Calculated properties

InY3N4 (R-3m), [0001] axis strained by -2.4%, remaining dimensions unchanged
functional: DFT-LDA
E(ε) − E(0): 8.421 meV atom⁻¹
uniaxial stress (+ tensile, − compressive): -8.242 GPa

HfSSe, 2D slab
functional: GGA-PBE
average nearest-neighbor distance: 2.596 Å
z_max − z_min of the atomic positions: 3.014 Å
lattice constant a: 3.705 Å
avg. NN distance at the Hf site (6 neighbors): 2.618 Å

Co3Fe (C2/m), +2.4% biaxial strain in the (001) plane
functional: WC
total magnetic moment per atom: 1.8 μ_B/atom

B1 HfN
functional: GGA-PBEsol
remark: without LO-TO splitting
ω_max(Γ): 509 cm^-1

ordered Zr0.25Ti0.75O2 (P-4m2), (110) in-plane biaxial strain of -3.6%
functional: HSE
calculated band-gap energy: 3.4 eV

half-Heusler SnNiHf
functional: GGA-PBE
remark: without LO-TO splitting
ω_max(Γ): 220 cm^-1

ordered In0.25Al0.75P (Amm2), in the unit cell of InAl3As4
functional: GGA-PBE
calculated band-gap energy: 1.3 eV

TiVC2 (Imma)
functional: SevenNet-l3i5 (machine-learned potential)
G_Hill: 157.9 GPa
E_Hill: 392.0 GPa
highest phonon frequency at q = 0 for the cell used in the calculation: 732.1 cm^-1
ΔE vs. R-3m order: 23.18 meV atom⁻¹
νH: 0.241
polycrystalline longitudinal elastic wave velocity vl: 9.326 km s⁻¹